Relaxed structures from a DFT study of AlH(CH3)2Cl adsorbed on Al-terminated NiAl(100)

They can include metastable forms and reference structures, such as a clean host or a free molecule. Learned potentials proposed many of the starting structures, and made any amorphous part.

A slab (Al49C2ClH7Ni36), relaxed in rev-vdW-DF2 with the first 48 atoms held:
95
Lattice="10.3862 0 0 -3.9947 9.5872 0 0 0 27.5" pbc="T T F"
Al 1.997 0.4 6
Al 5.992 1.198 6
Al -0.399 1.997 6
Al 3.595 2.796 6
Al 7.59 3.595 6
Al 1.198 4.394 6
Al 5.193 5.193 6
Al -1.198 5.992 6
Al 2.796 6.791 6
Al 6.791 7.59 6
Al 0.399 8.389 6
Al 4.394 9.188 6
Ni 0 0 7.44
Ni 3.995 0.799 7.44
Ni 7.989 1.598 7.44
Ni 1.598 2.397 7.44
Ni 5.593 3.196 7.44
Ni -0.799 3.995 7.44
Ni 3.196 4.794 7.44
Ni 7.19 5.593 7.44
Ni 0.799 6.392 7.44
Ni 4.794 7.19 7.44
Ni -1.598 7.989 7.44
Ni 2.397 8.788 7.44
Al 1.997 0.4 8.881
Al 5.992 1.198 8.881
Al -0.399 1.997 8.881
Al 3.595 2.796 8.881
Al 7.59 3.595 8.881
Al 1.198 4.394 8.881
Al 5.193 5.193 8.881
Al -1.198 5.992 8.881
Al 2.796 6.791 8.881
Al 6.791 7.59 8.881
Al 0.399 8.389 8.881
Al 4.394 9.188 8.881
Ni 0 0 10.321
Ni 3.995 0.799 10.321
Ni 7.989 1.598 10.321
Ni 1.598 2.397 10.321
Ni 5.593 3.196 10.321
Ni -0.799 3.995 10.321
Ni 3.196 4.794 10.321
Ni 7.19 5.593 10.321
Ni 0.799 6.392 10.321
Ni 4.794 7.19 10.321
Ni -1.598 7.989 10.321
Ni 2.397 8.788 10.321
Al 6.784 7.591 11.735
Al 4.378 9.176 11.745
Al 2.005 0.437 11.763
Al 5.98 1.177 11.775
Al -0.382 2.015 11.752
Al 3.595 2.79 11.78
Al 7.6 3.587 11.762
Al 1.2 4.4 11.788
Al 5.181 5.172 11.775
Al -1.178 6.006 11.76
Al 2.78 6.779 11.766
Al 0.4 8.393 11.79
Ni 6.377 9.586 13.145
Ni 8.012 1.561 13.173
Ni -0.765 4.018 13.249
Ni 7.198 5.61 13.159
Ni 4.768 7.17 13.186
Ni -1.649 8.052 13.186
Ni 3.979 0.82 13.324
Ni 1.613 2.469 13.334
Ni 5.598 3.161 13.27
Ni 3.169 4.779 13.286
Ni 0.836 6.371 13.332
Ni 2.411 8.727 13.285
Al -1.257 6.051 14.544
Al 1.938 0.412 14.596
Al 6.05 1.159 14.589
Al -0.422 1.964 14.56
Al 7.627 3.583 14.576
Al 5.312 5.204 14.616
Al 6.759 7.608 14.581
Al 0.359 8.383 14.613
Al 4.435 9.172 14.592
Al 3.629 2.822 14.676
Al 2.854 6.76 14.683
Al 1.131 4.407 14.814
H 2.993 6.534 16.373
C 0.747 4.442 16.791
H -0.298 4.765 16.943
Al 4.342 5.405 16.925
Cl 3.694 3.054 16.995
H 0.848 3.446 17.248
H 1.381 5.141 17.359
C 4.477 5.883 18.82
H 4.697 6.955 18.936
H 5.282 5.313 19.309
H 3.538 5.668 19.352

A slab (Al49C2ClH7Ni36), relaxed in rev-vdW-DF2 with the first 48 atoms held:
95
Lattice="10.3862 0 0 -3.9947 9.5872 0 0 0 27.5" pbc="T T F"
Al 1.997 0.4 6
Al 5.992 1.198 6
Al -0.399 1.997 6
Al 3.595 2.796 6
Al 7.59 3.595 6
Al 1.198 4.394 6
Al 5.193 5.193 6
Al -1.198 5.992 6
Al 2.796 6.791 6
Al 6.791 7.59 6
Al 0.399 8.389 6
Al 4.394 9.188 6
Ni 0 0 7.44
Ni 3.995 0.799 7.44
Ni 7.989 1.598 7.44
Ni 1.598 2.397 7.44
Ni 5.593 3.196 7.44
Ni -0.799 3.995 7.44
Ni 3.196 4.794 7.44
Ni 7.19 5.593 7.44
Ni 0.799 6.392 7.44
Ni 4.794 7.19 7.44
Ni -1.598 7.989 7.44
Ni 2.397 8.788 7.44
Al 1.997 0.4 8.881
Al 5.992 1.198 8.881
Al -0.399 1.997 8.881
Al 3.595 2.796 8.881
Al 7.59 3.595 8.881
Al 1.198 4.394 8.881
Al 5.193 5.193 8.881
Al -1.198 5.992 8.881
Al 2.796 6.791 8.881
Al 6.791 7.59 8.881
Al 0.399 8.389 8.881
Al 4.394 9.188 8.881
Ni 0 0 10.321
Ni 3.995 0.799 10.321
Ni 7.989 1.598 10.321
Ni 1.598 2.397 10.321
Ni 5.593 3.196 10.321
Ni -0.799 3.995 10.321
Ni 3.196 4.794 10.321
Ni 7.19 5.593 10.321
Ni 0.799 6.392 10.321
Ni 4.794 7.19 10.321
Ni -1.598 7.989 10.321
Ni 2.397 8.788 10.321
Al 5.202 5.188 11.741
Al 2.79 6.795 11.74
Al 1.994 0.402 11.784
Al 5.996 1.2 11.782
Al -0.403 2 11.788
Al 3.581 2.786 11.77
Al 7.601 3.588 11.777
Al 1.19 4.376 11.774
Al -1.198 5.988 11.783
Al 6.795 7.608 11.771
Al 0.392 8.393 11.77
Al 4.408 9.202 11.774
Ni 5.577 3.207 13.212
Ni 3.213 4.82 13.178
Ni 7.173 5.604 13.213
Ni 0.817 6.386 13.209
Ni 4.776 7.164 13.177
Ni 2.409 8.774 13.209
Ni 0.013 0.033 13.343
Ni 3.993 0.795 13.295
Ni 7.999 1.598 13.333
Ni 1.572 2.373 13.345
Ni -0.796 3.985 13.333
Ni -1.595 7.992 13.298
Al 5.986 1.195 14.632
Al 3.604 2.844 14.59
Al 7.535 3.631 14.605
Al 1.248 4.43 14.598
Al 5.181 5.202 14.609
Al -1.197 5.999 14.632
Al 2.807 6.784 14.614
Al 6.75 7.565 14.594
Al 0.446 8.358 14.608
Al 4.381 9.128 14.598
Al 2.028 0.38 14.656
Al -0.42 2.011 14.684
H 2.074 0.357 16.339
Cl -0.451 2.013 17.035
Al 1.404 0.844 17.84
H 2.799 3.012 17.883
H 6.446 8.242 17.993
C 2.623 2.18 18.584
C -3.27 8.797 18.67
H 3.603 1.738 18.826
H -2.447 8.119 18.947
H 2.22 2.614 19.513
H 6.547 9.016 19.588

A slab (Al49C2ClH7Ni36), relaxed in rev-vdW-DF2 with the first 48 atoms held:
95
Lattice="10.3862 0 0 -3.9947 9.5872 0 0 0 27.5" pbc="T T F"
Al 1.997 0.4 6
Al 5.992 1.198 6
Al -0.399 1.997 6
Al 3.595 2.796 6
Al 7.59 3.595 6
Al 1.198 4.394 6
Al 5.193 5.193 6
Al -1.198 5.992 6
Al 2.796 6.791 6
Al 6.791 7.59 6
Al 0.399 8.389 6
Al 4.394 9.188 6
Ni 0 0 7.44
Ni 3.995 0.799 7.44
Ni 7.989 1.598 7.44
Ni 1.598 2.397 7.44
Ni 5.593 3.196 7.44
Ni -0.799 3.995 7.44
Ni 3.196 4.794 7.44
Ni 7.19 5.593 7.44
Ni 0.799 6.392 7.44
Ni 4.794 7.19 7.44
Ni -1.598 7.989 7.44
Ni 2.397 8.788 7.44
Al 1.997 0.4 8.881
Al 5.992 1.198 8.881
Al -0.399 1.997 8.881
Al 3.595 2.796 8.881
Al 7.59 3.595 8.881
Al 1.198 4.394 8.881
Al 5.193 5.193 8.881
Al -1.198 5.992 8.881
Al 2.796 6.791 8.881
Al 6.791 7.59 8.881
Al 0.399 8.389 8.881
Al 4.394 9.188 8.881
Ni 0 0 10.321
Ni 3.995 0.799 10.321
Ni 7.989 1.598 10.321
Ni 1.598 2.397 10.321
Ni 5.593 3.196 10.321
Ni -0.799 3.995 10.321
Ni 3.196 4.794 10.321
Ni 7.19 5.593 10.321
Ni 0.799 6.392 10.321
Ni 4.794 7.19 10.321
Ni -1.598 7.989 10.321
Ni 2.397 8.788 10.321
Al 2.02 0.407 11.737
Al -0.37 2.014 11.735
Al 4.397 9.162 11.747
Al 5.992 1.226 11.763
Al 3.594 2.842 11.804
Al 7.552 3.602 11.766
Al 1.232 4.404 11.817
Al 5.154 5.18 11.821
Al -1.204 5.981 11.764
Al 2.796 6.75 11.81
Al 6.775 7.565 11.757
Al 0.405 8.389 11.759
Ni 0.024 0.022 13.127
Ni 4.012 0.826 13.237
Ni 8.065 1.581 13.157
Ni -0.855 3.979 13.158
Ni -1.609 7.968 13.151
Ni 2.401 8.826 13.199
Ni 1.64 2.369 13.266
Ni 7.158 5.577 13.317
Ni 0.781 6.412 13.298
Ni 4.791 7.145 13.303
Ni 5.547 3.232 13.362
Ni 3.159 4.788 13.727
Al 1.973 0.333 14.562
Al 6.08 1.182 14.577
Al -0.375 1.974 14.603
Al 7.626 3.528 14.597
Al 1.018 4.342 14.632
Al -1.23 6 14.622
Al 2.753 6.975 14.644
Al 6.807 7.655 14.575
Al 0.348 8.44 14.591
Al 4.461 9.217 14.568
Al 3.597 2.664 14.701
Al 5.264 5.229 14.781
H 2.91 6.827 16.297
Al 3.119 5.015 16.469
Cl 3.716 2.521 16.947
H 6.157 4.867 16.934
C 5.2 5.42 16.951
H 5.409 6.485 17.131
H 4.759 5.019 17.886
C 1.893 4.992 18.023
H 1.152 5.803 17.954
H 1.363 4.035 18.125
H 2.478 5.149 18.946

A slab (Al49C2ClH7Ni36), relaxed in rev-vdW-DF2 with the first 48 atoms held:
95
Lattice="10.3862 0 0 -3.9947 9.5872 0 0 0 27.5" pbc="T T F"
Al 1.997 0.4 6
Al 5.992 1.198 6
Al -0.399 1.997 6
Al 3.595 2.796 6
Al 7.59 3.595 6
Al 1.198 4.394 6
Al 5.193 5.193 6
Al -1.198 5.992 6
Al 2.796 6.791 6
Al 6.791 7.59 6
Al 0.399 8.389 6
Al 4.394 9.188 6
Ni 0 0 7.44
Ni 3.995 0.799 7.44
Ni 7.989 1.598 7.44
Ni 1.598 2.397 7.44
Ni 5.593 3.196 7.44
Ni -0.799 3.995 7.44
Ni 3.196 4.794 7.44
Ni 7.19 5.593 7.44
Ni 0.799 6.392 7.44
Ni 4.794 7.19 7.44
Ni -1.598 7.989 7.44
Ni 2.397 8.788 7.44
Al 1.997 0.4 8.881
Al 5.992 1.198 8.881
Al -0.399 1.997 8.881
Al 3.595 2.796 8.881
Al 7.59 3.595 8.881
Al 1.198 4.394 8.881
Al 5.193 5.193 8.881
Al -1.198 5.992 8.881
Al 2.796 6.791 8.881
Al 6.791 7.59 8.881
Al 0.399 8.389 8.881
Al 4.394 9.188 8.881
Ni 0 0 10.321
Ni 3.995 0.799 10.321
Ni 7.989 1.598 10.321
Ni 1.598 2.397 10.321
Ni 5.593 3.196 10.321
Ni -0.799 3.995 10.321
Ni 3.196 4.794 10.321
Ni 7.19 5.593 10.321
Ni 0.799 6.392 10.321
Ni 4.794 7.19 10.321
Ni -1.598 7.989 10.321
Ni 2.397 8.788 10.321
Al 2.805 6.785 11.741
Al 0.393 8.393 11.74
Al 1.99 0.404 11.77
Al 6.006 1.213 11.774
Al -0.402 2 11.785
Al 3.599 2.797 11.783
Al 7.586 3.598 11.788
Al 1.184 4.383 11.771
Al 5.204 5.186 11.777
Al -1.207 5.974 11.774
Al 6.791 7.586 11.783
Al 4.399 9.206 11.771
Ni 4.007 0.784 13.209
Ni 3.179 4.805 13.213
Ni 0.816 6.418 13.178
Ni 4.777 7.202 13.213
Ni -1.58 7.984 13.209
Ni 2.379 8.762 13.177
Ni 0.003 0.004 13.297
Ni 8.002 1.632 13.344
Ni 1.596 2.393 13.297
Ni 5.602 3.196 13.332
Ni -0.826 3.97 13.345
Ni 7.193 5.584 13.333
Al 2.044 0.369 14.608
Al 5.979 1.138 14.598
Al 3.589 2.792 14.632
Al 1.206 4.442 14.591
Al 5.138 5.23 14.604
Al -1.149 6.028 14.599
Al 2.784 6.799 14.609
Al 6.792 7.597 14.632
Al 0.411 8.381 14.613
Al 4.353 9.163 14.592
Al -0.37 1.978 14.656
Al 7.569 3.609 14.685
H -0.329 1.952 16.34
Cl 7.541 3.622 17.036
Al 9.374 2.418 17.842
H 0.405 4.569 17.937
H 7.958 0.268 17.965
C 8.664 0.779 18.639
C 0.216 3.725 18.62
H 9.472 0.067 18.873
H 1.19 3.267 18.857
H 8.128 0.989 19.578
H -0.186 4.145 19.557

A slab (Al49C2ClH7Ni36), relaxed in rev-vdW-DF2 with the first 48 atoms held:
95
Lattice="10.3862 0 0 -3.9947 9.5872 0 0 0 27.5" pbc="T T F"
Al 1.997 0.4 6
Al 5.992 1.198 6
Al -0.399 1.997 6
Al 3.595 2.796 6
Al 7.59 3.595 6
Al 1.198 4.394 6
Al 5.193 5.193 6
Al -1.198 5.992 6
Al 2.796 6.791 6
Al 6.791 7.59 6
Al 0.399 8.389 6
Al 4.394 9.188 6
Ni 0 0 7.44
Ni 3.995 0.799 7.44
Ni 7.989 1.598 7.44
Ni 1.598 2.397 7.44
Ni 5.593 3.196 7.44
Ni -0.799 3.995 7.44
Ni 3.196 4.794 7.44
Ni 7.19 5.593 7.44
Ni 0.799 6.392 7.44
Ni 4.794 7.19 7.44
Ni -1.598 7.989 7.44
Ni 2.397 8.788 7.44
Al 1.997 0.4 8.881
Al 5.992 1.198 8.881
Al -0.399 1.997 8.881
Al 3.595 2.796 8.881
Al 7.59 3.595 8.881
Al 1.198 4.394 8.881
Al 5.193 5.193 8.881
Al -1.198 5.992 8.881
Al 2.796 6.791 8.881
Al 6.791 7.59 8.881
Al 0.399 8.389 8.881
Al 4.394 9.188 8.881
Ni 0 0 10.321
Ni 3.995 0.799 10.321
Ni 7.989 1.598 10.321
Ni 1.598 2.397 10.321
Ni 5.593 3.196 10.321
Ni -0.799 3.995 10.321
Ni 3.196 4.794 10.321
Ni 7.19 5.593 10.321
Ni 0.799 6.392 10.321
Ni 4.794 7.19 10.321
Ni -1.598 7.989 10.321
Ni 2.397 8.788 10.321
Al 3.601 2.792 11.74
Al 1.19 4.4 11.741
Al 1.984 0.385 11.774
Al 5.999 1.194 11.77
Al -0.404 1.98 11.77
Al 7.589 3.6 11.783
Al 5.201 5.211 11.774
Al -1.209 5.999 11.777
Al 2.811 6.802 11.771
Al 6.795 7.588 11.789
Al 0.395 8.387 11.782
Al 4.397 9.186 11.784
Ni 3.983 0.814 13.207
Ni 1.615 2.423 13.18
Ni 5.574 3.202 13.209
Ni -0.782 3.985 13.212
Ni 3.178 4.767 13.176
Ni 0.816 6.381 13.213
Ni 7.985 1.595 13.296
Ni 7.186 5.603 13.335
Ni 4.82 7.216 13.342
Ni -1.607 7.987 13.333
Ni 2.399 8.792 13.295
Ni 6.379 9.554 13.346
Al 2.013 0.458 14.597
Al 5.945 1.229 14.608
Al -0.36 2.024 14.588
Al 3.584 2.804 14.614
Al 7.588 3.589 14.633
Al 1.211 4.387 14.609
Al 5.141 5.159 14.599
Al -1.144 5.955 14.605
Al 2.79 6.743 14.595
Al 0.407 8.393 14.632
Al 6.812 7.578 14.686
Al 4.364 9.208 14.655
H 4.312 9.228 16.338
Cl 6.821 7.555 17.037
H 0.158 1.373 17.806
Al 5.053 8.857 17.837
H 3.566 6.771 18.097
C 9.821 0.934 18.512
H 9.04 1.69 18.698
C 3.823 7.631 18.735
H 2.882 8.138 19.003
H -0.034 0.771 19.464
H 4.259 7.233 19.665

A slab (Al49C2ClH7Ni36), relaxed in rev-vdW-DF2 with the first 48 atoms held:
95
Lattice="10.3862 0 0 -3.9947 9.5872 0 0 0 27.5" pbc="T T F"
Al 1.997 0.4 6
Al 5.992 1.198 6
Al -0.399 1.997 6
Al 3.595 2.796 6
Al 7.59 3.595 6
Al 1.198 4.394 6
Al 5.193 5.193 6
Al -1.198 5.992 6
Al 2.796 6.791 6
Al 6.791 7.59 6
Al 0.399 8.389 6
Al 4.394 9.188 6
Ni 0 0 7.44
Ni 3.995 0.799 7.44
Ni 7.989 1.598 7.44
Ni 1.598 2.397 7.44
Ni 5.593 3.196 7.44
Ni -0.799 3.995 7.44
Ni 3.196 4.794 7.44
Ni 7.19 5.593 7.44
Ni 0.799 6.392 7.44
Ni 4.794 7.19 7.44
Ni -1.598 7.989 7.44
Ni 2.397 8.788 7.44
Al 1.997 0.4 8.881
Al 5.992 1.198 8.881
Al -0.399 1.997 8.881
Al 3.595 2.796 8.881
Al 7.59 3.595 8.881
Al 1.198 4.394 8.881
Al 5.193 5.193 8.881
Al -1.198 5.992 8.881
Al 2.796 6.791 8.881
Al 6.791 7.59 8.881
Al 0.399 8.389 8.881
Al 4.394 9.188 8.881
Ni 0 0 10.321
Ni 3.995 0.799 10.321
Ni 7.989 1.598 10.321
Ni 1.598 2.397 10.321
Ni 5.593 3.196 10.321
Ni -0.799 3.995 10.321
Ni 3.196 4.794 10.321
Ni 7.19 5.593 10.321
Ni 0.799 6.392 10.321
Ni 4.794 7.19 10.321
Ni -1.598 7.989 10.321
Ni 2.397 8.788 10.321
Al 3.59 2.783 11.747
Al 5.189 5.187 11.735
Al 2.779 6.766 11.747
Al 4.408 9.198 11.748
Al 2.002 0.388 11.784
Al 5.992 1.182 11.761
Al -0.393 2.006 11.771
Al 7.602 3.611 11.759
Al 1.188 4.392 11.794
Al -1.191 6.005 11.784
Al 6.801 7.628 11.765
Al 0.384 8.375 11.787
Ni 4.776 7.179 13.139
Ni 8.026 1.61 13.212
Ni 1.594 2.384 13.23
Ni 5.588 3.193 13.192
Ni 3.178 4.76 13.239
Ni 7.172 5.664 13.183
Ni 2.413 8.717 13.181
Ni 0.018 0.088 13.326
Ni 3.979 0.8 13.311
Ni -0.775 3.979 13.293
Ni 0.802 6.352 13.301
Ni -1.607 8.006 13.341
Al 6.055 1.165 14.548
Al 7.533 3.64 14.548
Al 5.202 5.232 14.537
Al 4.375 9.136 14.536
Al 3.666 2.822 14.574
Al -1.226 5.968 14.623
Al 2.824 6.751 14.611
Al 6.734 7.618 14.603
Al 0.443 8.385 14.62
Al 2.001 0.44 14.706
Al -0.475 2.031 14.764
Al 1.215 4.359 14.773
H 1.876 1.011 16.337
H 8.496 1.369 16.711
C 9.486 1.861 16.756
Al 1.612 2.768 16.891
Cl 4.02 2.87 16.854
H -1.067 2.81 17.291
H -0.287 1.197 17.389
C 1.407 2.806 18.849
H 0.394 3.079 19.172
H 1.652 1.823 19.285
H 2.115 3.54 19.265
